Computed values

Task: estimate the PBE result for Ti6CSb2N (Fm-3m).
Answer: formation energy -0.69 eV per atom

Task: estimate the r2SCAN result for CaLu2HfO6 (Pc) (no spin).
Answer: formation energy -3.71 eV per atom

Q: What does r²SCAN+rVV10 give for RbOH·H2O (No. 36)?
A: The formation energy is -1.33 eV per atom.
Measurements on RbOH(H2O) (phase not stated) find a formation enthalpy of -177.8 kcal/mol (298 K).

Q: What does r2SCAN give for face-centered cubic Sr?
A: The formation energy is 0.00 eV per atom.

Q: What does r2SCAN give for GdMg4Cu2Au2 (I4/mmm)?
A: The formation energy is -0.33 eV per atom.

Task: estimate the r2SCAN result for CuSnF6 (No. 2).
Answer: formation energy -2.38 eV per atom

Q: What does PBE give for Cs4Au3Br (No. 229)?
A: The formation energy is -0.68 eV per atom.

Q: What does PBE give for orthorhombic Mn2B?
A: The formation energy is -0.39 eV per atom.
Experiment gives Mn2B (tetragonal, I4/mcm) a formation enthalpy of -91.6 kJ/mol, or -0.316 eV/atom (298 K).

Q: What does r²SCAN+rVV10 give for NaBa2GdTe4 (No. 139)?
A: The formation energy is -1.74 eV per atom.

Task: estimate the r²SCAN+U result for CoPtO3 (No. 70).
Answer: formation energy -0.82 eV per atom

Q: What does r2SCAN give for K2P3 (No. 69)?
A: The formation energy is -0.57 eV per atom.

Task: estimate the r²SCAN+U result for double perovskite Tl2NiMnO6.
Answer: formation energy -1.24 eV per atom

Q: What does r²SCAN+rVV10 give for CsRbCl (R3m)?
A: The formation energy is -1.47 eV per atom.

Q: What does HSEsol give for Li4AgI5 (No. 160)?
A: The formation energy is -1.15 eV per atom.

Task: estimate the r2SCAN result for Ag2HgO2 (No. 96).
Answer: formation energy -0.27 eV per atom

Task: estimate the LDA result for Ti5NiBi2 (I4/mcm).
Answer: formation energy -0.28 eV per atom